Simulation summary

compound, space group, case, experiment, method, remark, result
Mn₂CoNi (110) surface, P4/mmm, 8.1 Å film, -, LDA, doubtful: it includes the strain energy of another functional's geometry, specific surface energy 2.5 J/m^2
Hf3Se5Te, R3, "sheet, 1 layer", -, PBE+D3(BJ), -, ionization potential 5.2 eV
C15 CaAl2, Fd-3m, "neutral Al vacancy, 24-atom cell", -, LDA, -, density of states within about 0.4 eV of the Fermi energy 0.494 states/eV per atom
wurtzite CdSe, P63mc, "(10-10) surface, 7.6 Å film", "CdSe (hexagonal, P63mc): electron affinity 4.95 eV", GGA-PBE, -, E_vac − E_CBM 4.4 eV
HfTiO4, I-4m2, -, -, r²SCAN, -, cell length a 3.887 Å; c-axis lattice parameter 10.05 Å
Os₂P₂NCl (010) surface, Pc, 5.6 Å film, -, HSE06, -, calculated smallest valence-to-conduction band gap at the same k-point 1.253 eV
Ni₂MnFe (110) surface, P4/mmm, 3.7 Å film, -, GGA-PBE, -, WF 4.5 eV
BiSbSTe₂, -, sheet, -, GGA-PBE, doubtful, E_vac − E_CBM 4.3 eV
NbBiCl, P3m1, "sheet, 1 layer", -, LDA, -, cleaving energy 0.1 J/m^2
GeO₂ (001) surface, C2/m, 19.2 Å film, -, r2SCAN+D3(BJ), -, ionization potential 7.8 eV
Zr₂GeSiO₈, I4̄, -, -, HSE06@PBE, -, calculated electronic band gap 6.0 eV
PtNiSi₂ (110) surface, P4mm, 6.9 Å film, -, LDA, -, WF 5.2 eV
ordered AlP₀.₈As₀.₂ (100) surface, I4̄, 4.4 Å film, -, PBE+D3(BJ), -, calculated electronic band gap 0.2 eV
GeHf2N4, Pm, -, -, HSE06, -, calculated electronic band gap 2.6 eV
BN, Fmm2, "sheet, 5 layers", -, LDA, -, ionization potential 6.0 eV
ZrMoS₄, P6̄m2, "Cl on the S site (next to 3 Zr), 1 in 16", -, LDA, doubtful: it includes the strain energy of another functional's geometry, ΔE_sub -1.0 eV
Ge2SbAuTe5, P3m1, "(11-20) surface, 4.3 Å film", -, GGA-PBEsol, doubtful: it includes the strain energy of another functional's geometry, specific surface energy 0.3 J/m^2
SnO, Pmn2₁, -, SnO (P4/nmm): density 6.5 g/cm³, r2SCAN+D3(BJ), -, cell length a 3.306 Å; b-axis length 5.737 Å; c-axis lattice parameter 4.050 Å; crystal density 5.825 g cm⁻³; average nearest-neighbor distance 2.121 Å; average layer spacing d_avg 5.737 Å
Sn₂ScBiSb₂Te₈, -, sheet, -, GGA-PBEsol, -, calculated electronic band gap 0.7 eV
ZrSiN₂O, Cc, -, -, MACE-MPA-0 (machine-learned potential), -, bulk elastic modulus 121 GPa
InGaSSe, R3m, -, -, PBE+D3(BJ), -, effective mass of electrons 0.13 m_0
SrAs, P6̄2m, -, -, GGA-PBEsol, -, density of states within about 0.4 eV of the Fermi energy 0.103 states/eV per atom
SbFeO₃, R3c, "Zn on the Sb site, 1 in 6", -, GGA-PBEsol, -, cell length a 5.403 Å; c-axis lattice parameter 13.66 Å; ⟨d⟩ from the doped site to its 3 NNs 2.072 Å; relative change in volume per atom -5.291 %
cubic perovskite CsCdF₃, -, -, -, GGA-PBE, -, static dielectric constant κ 10
Pb₂SnSe₃ (100) surface, Immm, 6.4 Å film, -, r2SCAN+rVV10, doubtful: it includes the strain energy of another functional's geometry, specific surface energy 0.7 J/m^2
ZnS, Cm, "Sb substituting for S (site 1 of 5), 1 in 15", -, GGA-PBEsol, -, ΔE_sub 3.2 eV
Mo4SSe7, P3m1, "neutral Se-on-Mo antisite (site 4 of 4), 36-atom cell", -, r2SCAN+D3(BJ), -, average outward displacement of the defect's nearest neighbors 0.140 Å; largest host-atom relaxation distance 0.208 Å
Cs₂PtC₂ (112̄0) surface, P3̄m1, 5.8 Å film, -, r²SCAN, -, average nearest-neighbor distance 2.145 Å; separation of the film's two opposite outermost atomic planes 3.710 Å; smallest interatomic separation 1.270 Å
InAlNSb, P3m1, -, -, LDA, -, density of states within about 0.2 eV of the Fermi energy 0.245 states/eV per atom
Y₉ScIn₂N₁₂, C2/m, -, -, GGA-PBE, -, hole conductivity effective mass (directional harmonic mean) 0.579 m_0; mixing enthalpy with respect to R3̄m Y₃ScN₄ and R3̄m Y₃InN₄ 6.980 meV/atom
TiTaNb₂C₂, P3m1, "neutral Ti monovacancy, 24-atom cell", -, GGA-PBEsol, -, density of states within about 0.4 eV of the Fermi energy 0.568 states/eV per atom
ordered In₀.₆Al₀.₄As, R3m, -, -, GGA-PBEsol, -, cell volume per atom 26 Å³ per atom